Simulation summary

La₄AlSiNO₈ (space group #14) by DFT-HSE06 => me* 0.60 m0
potassium tantalum oxide KTaO₃ (space group #62), at 3 gigapascals by SG4 => me* 0.95 m0 [experiment: KTaO3 (phase not stated): electron mass 0.8 m_e (n-type, slightly oxygen-deficient, from transport, transport measurements)]
C₆HCl₂N₃O₆ (space group #5) by HSE06+D3 (remark: doubtful) => me* 5.16 m0
Pb₂SeBr₂ (space group #166), uniaxial strain ∥ [11̄00]: -2.4% by r²SCAN+rVV10 => me* 0.28 m0
strontium lead telluride SrPb₅Te₆ (space group #12), in the SrCa₅Te₆ lattice by DFT-PBEsol => me* 0.14 m0
Pb₈SSe₇ (space group #187) by DFT-PBEsol => me* 0.22 m0
manganese molybdenum oxide MnMoO₄ (space group #15) by DFT-HSE06 (remark: not the ground state) => me* 1.70 m0
C₈H₉NTe (space group #2) by DFT-PBEsol => me* 1.14 m0
CaNaAuGeS₄ (space group #5), ε_biax = -3% in the (010) plane by DFT-HSE06 => me* 0.51 m0
lead beryllium zinc sulfide PbBeZn₂S₄ (space group #156) by HLE17 => me* 1.27 m0
C₁₆H₁₆N₂Te₄ (space group #2) by rVV10 => me* 2.39 m0
MgSiN2 (space group Cm), on the lattice of MgGeN2 by DFT-HSE06 => me* 0.30 m0
β-Li₃TaO₄ (space group #15), at 5 gigapascals by DFT-PBEsol => me* 1.42 m0
cadmium magnesium sulfide CdMgS₂ (space group #122) by DFT-PBEsol => me* 0.21 m0
LiInGeS₄ (space group #82) by DFT-HSE06 => me* 0.37 m0
C5H5BO4 (space group P21/c), -2.4% biaxial strain in the (001) plane by HSE06+D3(BJ) => me* 4.42 m0